DFT results

r2SCAN gives HfTiMo14 (Cmmm) an interband ε2 (3 eV) of 23 and an interband ε2 (5 eV) of 17.